r2SCAN predicts that Au3Sb (0 0 1) [Pmmn] has a work function of 4.74 eV.
r2SCAN predicts that TaPd6Zn (1 1 3) [P4/mmm] has a work function of 4.72 eV.
r2SCAN+rVV10 predicts that the (112) surface of CaTl2Bi [P4/mmm] has a work function of 3.65 eV.
r2SCAN+rVV10 predicts that full-Heusler MgPd2Sb (1 1 1) has a work function of 4.81 eV.
r2SCAN predicts that Zr5Si4 (1 0 3) [P4_12_12] has a work function of 3.63 eV.
PBEsol predicts that ThFe2SiC (1 3 1) [Cmcm] (no spin) has a work function of 3.78 eV.
r2SCAN predicts that ZrMoN2 (0 1 2) [Pnma] has a work function of 3.84 eV.
PBEsol predicts that Bi6SbO12 (10-10) [R-3] has a work function of 5.07 eV.